When the Se_S defect (3-fold site) in rhombohedral TlMo6S8 (R-3) (on 1 of 16 sublattice sites) is calculated with rSCAN (remark: doubtful: it includes the strain energy of another functional's geometry), the energy of substitution is 0.55 eV. We ran DFT-HSE06 on the Ca_Ti defect in trigonal TiSi2 (titanium disilicide) (P3212) (on 1 of 9 sublattice sites) and found that its energy of substitution is 3.91 eV. We ran DFT-PBEsol on the Co_Au defect in hexagonal Au2Nb (P6/mmm) (on 1 of 18 sublattice sites) (remark: doubtful) and found that its energy of substitution is 0.21 eV. We ran DFT-r2SCAN on the Co_Ni defect in trigonal Ni2HfAs2 (P-3m1) (on 1 of 12 sublattice sites) and found that its energy of substitution is 0.58 eV. We ran PET-OMat-S (machine-learned potential) on the Sn_Al defect in cubic AlCuIrNb (F-43m) (on 1 of 8 sublattice sites) and found that its energy of substitution is 1.30 eV. We ran vdW-DF3-opt2 on the Bi_Sb defect in cubic PtSbSe (P213) (on 1 of 16 sublattice sites) (remark: doubtful: it includes the strain energy of another functional's geometry) and found that its energy of substitution is 0.21 eV. When the Ca_K defect (9-fold site) in trigonal InKBr3 (P-3) (on 1 of 8 sublattice sites) is calculated with r2SCAN+D3(BJ)-ATM (remark: doubtful: it includes the strain energy of another functional's geometry), the energy of substitution is -0.10 eV. When the Pd_Cu defect in orthorhombic Al3Cu2NiScY2 (Amm2) (on 1 of 8 sublattice sites) is calculated with PET-OMAD-S (machine-learned potential), the energy of substitution is -1.27 eV. We ran r2SCAN+SOC on the Se_Te defect in tetragonal VSiTe (P4/nmm) (on 1 of 8 sublattice sites) (remark: doubtful: it includes the strain energy of another functional's geometry) and found that its energy of substitution is -0.54 eV. We ran DFT-HSE06 on the Sb_Hf defect in rock salt hafnium mononitride (on 1 of 27 sublattice sites) and found that its energy of substitution is 7.69 eV. We ran DFT-PBEsol on the Zn_Al defect (12-fold site) in tetragonal Al3Co3Ti2 (P4mm) (on 1 of 12 sublattice sites) and found that its energy of substitution is 0.35 eV. When the P_S defect (site 1 of 3) in trigonal Zn4Cd2S3Se3 (P3m1) (on 1 of 12 sublattice sites) is calculated with r2SCAN+rVV10, the energy of substitution is 2.19 eV. When the Sn_Sb defect (site 2 of 4) in monoclinic Ga4CdSb4Se (Cm) (on 1 of 12 sublattice sites) is calculated with GAM, the energy of substitution is 0.86 eV. When the In_Mo defect (site 1 of 2) in trigonal SnVMo2S8 (P3m1) (on 1 of 6 sublattice sites) is calculated with MACE-MPA-0 (machine-learned potential) (remark: doubtful: it includes the strain energy of another functional's geometry), the energy of substitution is 3.50 eV. When the Cu_Cr defect in tetragonal Cr2V3 (I4/mmm) (on 1 of 10 sublattice sites) is calculated with DFT-PBEsol, the energy of substitution is 0.42 eV. We ran SOGGA on Cd substituting for Sn in AgCu4Sn (F-43m) (1 in 4) and found that its energy of substitution is 0.47 eV. When the Na_Hf defect in rhombohedral Ti3HfC3N (R3m) (on 1 of 4 sublattice sites) is calculated with DFT-PBEsol, the energy of substitution is 5.36 eV. We ran PET-MAD-S 1.6 (machine-learned potential) on the Y_Hf defect (site 2 of 2) in hexagonal GaHf4GeC2 (P-6m2) (on 1 of 16 sublattice sites) and found that its energy of substitution is 0.66 eV. We ran DFT (LDA) on the C_B defect (6-fold site) in oP10-iron tetraboride (on 1 of 32 sublattice sites) (remark: doubtful: it includes the strain energy of another functional's geometry) and found that its energy of substitution is 1.57 eV. When the Bi_Pt defect in cubic PtN2 (platinum pernitride) (Pa-3) (on 1 of 8 sublattice sites) is calculated with DFT-r2SCAN, the energy of substitution is 3.66 eV. We ran DFT-r2SCAN on the P_S defect (site 1 of 2) in monoclinic ordered PbS0.6Se0.4 (C2/m) (on 1 of 9 sublattice sites) (remark: doubtful: it includes the strain energy of another functional's geometry) and found that its energy of substitution is 2.03 eV. When the Cu_Ni defect in rhombohedral NiSnO3 (nickel stannate) (R3c) (on 1 of 8 sublattice sites) is calculated with DFT-r2SCAN, the energy of substitution is 1.49 eV. When the As_Si defect in monoclinic Pt4Ca3Si2 (C2/m) (on 1 of 6 sublattice sites) is calculated with r2SCAN+rVV10, the energy of substitution is 0.08 eV. When Ga substituting for Pb in pyrite-type PbO2 (Pa-3) (1 in 8) is calculated with DFT (LDA) (remark: doubtful: the pseudopotential, basis or grid may have caused an error), the energy of substitution is -0.36 eV.